compound; symmetry; theory; result
BiMg₂N; R3̄m, rhombohedral; DFT-r2SCAN; "NN Mg–N separation 2.16 Å; shortest Bi–Bi bond length 3.31 Å"
AuSr₃Ba; Pm3̄m, cubic; DFT-r2SCAN; "NN Sr–Au separation 3.13 Å; NN Ba–Sr separation 4.42 Å"
ScNi6Zn6; Immm; DFT-r2SCAN; "NN Ni–Zn separation 2.41 Å; shortest Ni–Ni bond length 2.43 Å; NN Sc–Zn separation 2.73 Å"
C11H11N3O6S; Cc; r2SCAN+rVV10; "shortest C–C bond length 1.37 Å; NN O–S separation 1.46 Å"
Re₂ThK₂N₆; C2/m, monoclinic; DFT-r2SCAN; "NN Re–N separation 1.76 Å; NN Th–N separation 2.41 Å; NN K–N separation 2.99 Å"
In₃ScEr₂Te₆; C2/m, monoclinic; r2SCAN+rVV10; "NN Sc–Te separation 2.96 Å; NN Er–Te separation 3.04 Å; NN In–Te separation 3.34 Å"
CaRhIn; Pnma; DFT-r2SCAN; "NN Rh–In separation 2.73 Å; NN Ca–Rh separation 3.08 Å"
V₂TiK₃O₈; C2/m, monoclinic; r2SCAN+U; "NN V–O separation 1.65 Å; NN Ti–O separation 2.04 Å; NN K–O separation 2.57 Å"